First-principles data

InSiTe₃ (P3̄1m, No. 162) | derived from G0W0@r²SCAN | calculated mismatch between the G0W0 gap and 1.7 eV 0.63 eV
MgTa2S4 (Imm2) | derived from G0W0@r²SCAN | calculated mismatch between the G0W0 gap and 1.7 eV 1.09 eV
Nb₂SeSI₂ (Imm2, No. 44) | derived from G0W0@r²SCAN | calculated mismatch between the G0W0 gap and 1.7 eV 0.82 eV
Na₄BaAs₂ (R3̄m, No. 166), start: r²SCAN | derived from G0W0@r²SCAN | calculated mismatch between the G0W0 gap and 1.7 eV 0.06 eV